PF3 (Pnma, orthorhombic) by BSE on r2SCAN => linear dichroism of the P K edge 1.52 Mb, depth of the P K edge's first peak under the conduction band by the Bethe-Salpeter equation 6.9 eV
(PH2F2)(BF4) (P1, triclinic) by BSE on r2SCAN => linear dichroism of the P K edge 1.50 Mb, depth of the P K edge's first peak under the conduction band by the Bethe-Salpeter equation 6.4 eV